Simulation summary

| Formula | Symmetry | System | Functional | Result |
|---|---|---|---|---|
| Cu4TiSe4 | P-43m, cubic | temperature: 300 | Boltzmann equation in PBEsol | average phonon thermal conductivity at room temperature from Boltzmann transport with the PBEsol functional 4.00 W/m-K; lowest directional κL at room temperature from the PBEsol phonon Boltzmann transport equation 4.00 W/m-K; lattice thermal conductivity anisotropy κ_max/κ_min at room temperature (PBEsol, BTE) 1.00; mean frequency-normalised phonon broadening at room temperature from Boltzmann transport with the PBEsol functional 3.09 %; κC/(κP + κC) at room temperature (PBEsol phonon BTE) 2.85 % |
| tetragonal LiBO2 | - | temperature: 300 | Boltzmann equation in PBEsol | average phonon thermal conductivity at room temperature from Boltzmann transport with the PBEsol functional 32.71 W/m-K; lowest directional κL at room temperature from the PBEsol phonon Boltzmann transport equation 31.54 W/m-K; lattice thermal conductivity anisotropy κ_max/κ_min at room temperature (PBEsol, BTE) 1.11; mean frequency-normalised phonon broadening at room temperature from Boltzmann transport with the PBEsol functional 0.80 %; κC/(κP + κC) at room temperature (PBEsol phonon BTE) 1.00 % |
| IrPTe | Pca21, orthorhombic | temperature: 300 | Boltzmann equation in PBEsol | average phonon thermal conductivity at room temperature from Boltzmann transport with the PBEsol functional 34.14 W/m-K; lowest directional κL at room temperature from the PBEsol phonon Boltzmann transport equation 30.78 W/m-K; lattice thermal conductivity anisotropy κ_max/κ_min at room temperature (PBEsol, BTE) 1.20; mean frequency-normalised phonon broadening at room temperature from Boltzmann transport with the PBEsol functional 0.17 %; κC/(κP + κC) at room temperature (PBEsol phonon BTE) 0.15 % |
| TcIrSi3 | Pbcn, orthorhombic | temperature: 300 | Boltzmann equation in PBEsol | average phonon thermal conductivity at room temperature from Boltzmann transport with the PBEsol functional 3.36 W/m-K; mean frequency-normalised phonon broadening at room temperature from Boltzmann transport with the PBEsol functional 2.00 %; κC/(κP + κC) at room temperature (PBEsol phonon BTE) 13.00 % |